MgCdIn4O8 [C2/m], neutral O interstitial, 28-atom cell, from the pure elements by DFT (r2SCAN) => E_form 1.51 eV
Pd2AgSn [P4/mmm], neutral vacancy on the Ag sublattice, relative to the pure elements, supercell of 32 atoms by optB88-vdW (remark: doubtful: it includes the strain energy of another functional's geometry) => E_form -0.13 eV
Mg3CdSn2O8 [Imm2], neutral vacancy on the O sublattice (next to 1 Cd, 1 Mg and 2 Sn), relative to the pure elements, supercell of 28 atoms by hybrid DFT (HSE06) => E_form 4.06 eV
SrRh6Ge3Si [P-6m2], neutral Si self-interstitial, relative to the pure elements, supercell of 33 atoms by mBEEF (remark: doubtful: it includes the strain energy of another functional's geometry) => E_form 2.21 eV
Sb4STe5, neutral Te vacancy (site 5 of 5) in a sheet, 20-atom cell, from the pure elements by PET-OMat-S (machine-learned potential) => E_form 1.20 eV
Y8InSn5 [I-4], neutral Y vacancy (site 1 of 2), 28-atom cell, from the pure elements by DFT (PBEsol) => E_form 2.78 eV
Cd2SSe [I2_12_12_1], neutral vacancy on the Se sublattice (site 1 of 2), relative to the pure elements, supercell of 32 atoms by PET-MAD-S 1.6+D3(BJ) (machine-learned potential) => E_form 3.11 eV
Co3CuAl4 [P4/mmm], neutral Cu antisite on the Al site (8-fold site), relative to the pure elements, supercell of 32 atoms by DFT (r2SCAN) => E_form 1.81 eV